DFT results

1. Ru(0001) (clean surface), surface Ru atom (bonded to 9 Ru, and to 2 C of the adsorbate; level with the adsorbate-free surface's top heavy atom; one of 2 alike) beside the adsorbed product of the step Ru(EtCp)2 → C14H17Ru* + H* (Ru(EtCp)2 dissociates at a C-H bond of an ethyl's CH3), coverage 0.99 per nm²: PBEsol ΔSCF on r2SCAN+rVV10 geometries (remark: its lab check passed, but had no case like this; the product may have lower forms) E$_{B}$(Ru 3d5/2) (E$_{F}$ = 0, calibrated to one experimental line) 279.71 eV, Ru 3d5/2 binding energy shift relative to the substrate peak -0.28 eV